| crystal | symmetry | functional | remark | ΔE_f [eV atom⁻¹] | observed |
|---|---|---|---|---|---|
| PbGeSi14C4 | P1 | PET-MAD-S 1.6 (machine-learned potential) | - | 0.30 | - |
| Co2Al5 | P63/mmc | DFT-PBEsol | - | -0.48 | formation enthalpy = -294 kJ/mol (ε) |
| Hf3Se | Cmcm | DFT-HSE06 | doubtful: it includes the strain energy of another functional's geometry | -0.64 | - |
| La2Ir2Al3 | C2/m | vdW-DF3-opt1 | - | -0.79 | - |
| Fe3AlInSi3 | P-1 | DFT-r2SCAN | - | -0.11 | - |
| Cd5SeTe4 | I-4m2 | MACE-MPA-0 (machine-learned potential) | - | -0.51 | - |
| Heusler Rh2CuSn | Fm-3m | DFT-PBEsol | - | -0.36 | - |
| MgCd4Se5 | I-4 | r²SCAN+D3(BJ) | doubtful: it includes the strain energy of another functional's geometry | -0.88 | - |
| HfNbCN | P3m1 | DFT-r2SCAN | - | -1.21 | - |
| Ag7AuAl2Sb | Cm | r²SCAN+rVV10 | doubtful: it includes the strain energy of another functional's geometry | -0.03 | - |
| Li8Pb3 | C2/m | DFT-r2SCAN | - | -0.40 | - |
| MgZn2S2Te | Imm2 | SevenNet-l3i5 (machine-learned potential) | - | -0.82 | - |
| Au2Al | Pnma | PET-OMat-S (machine-learned potential) | - | -0.34 | Au2Al (γ): formation enthalpy = -104.7 kJ/mol, or -0.3617 eV/atom |
| SrMg5Te5Se | Cm | DFT-HSE06 | - | -1.15 | - |
| AuCu3In | Imma | optPBE-vdW | doubtful: it includes the strain energy of another functional's geometry | 0.00 | - |
| Cd6Zn6S9Te2Se | P31m | MACE-MPA-0 (machine-learned potential) | - | -0.65 | - |
| Y4CuZn2Ga | R-3m | DFT-r2SCAN | - | -0.43 | - |
| LiCd2GaTe4 | I-42m | PET-MAD-S 1.6 (machine-learned potential) | - | -0.68 | - |
| CoRuPt2Ni6Al6 | Imm2 | DFT (LDA) | doubtful: it includes the strain energy of another functional's geometry | -0.56 | - |
| Ti5GeSb2 | I4/mcm | BEEF-vdW | doubtful: it includes the strain energy of another functional's geometry | -0.56 | - |
| In3GaAlAs3Sb2 | Cm | DFT-r2SCAN | - | -0.32 | - |
| Ga3AlSe4 | P3m1 | r²SCAN+D3(BJ) | - | -0.72 | - |
| Pd3AuBi6Sb2 | R-3 | r²SCAN+SOC | doubtful: it includes the strain energy of another functional's geometry | -0.14 | - |
| CsRbK2Pt2Te4 | C2 | DFT-r2SCAN | - | -0.96 | - |